Calculated properties

## C28H12F4N4O2S2 in P-1, triclinic, at a pressure of 2 GPa
DFT-LDA results
remark: doubtful: the gap is so narrow that the bands may be inverted
hole mass (harmonic mean over directions): 0.937 m_e

## CBrN in Imm2, orthorhombic
r2SCAN+D4 results
hole mass (harmonic mean over directions): 1.512 m_e